DFT results

[HSE06 ΔSCF on r2SCAN+rVV10 geometries] monoclinic HfO₂(1̄11) hydroxylated to 2.3 bridged and 2.3 terminal OH groups/nm², surface Hf atom (bonded to 6 O, and to N of the adsorbate; 1.6 Å below the adsorbate-free surface's top heavy atom) beside the adsorbed product of the step (O)2Hf(NMe2)2* + H2O → (O)2Hf(NMe2)(OH)* + HNMe2 (earlier: Hf(NMe2)4 binds at O-H and loses NMe2 as HNMe2, then the grafted group loses NMe2 as HNMe2 to another O-H), adsorption density 0.76 nm⁻² (remark: its lab check passed, but had no case like this; its calibration, in a metal, may not carry over; the product may have lower forms; less sure for a transition metal in a compound): Hf 4f7/2 BE (vs. E_vac of the adsorbate-free surface, one-point calibration to experiment) = 21.40 eV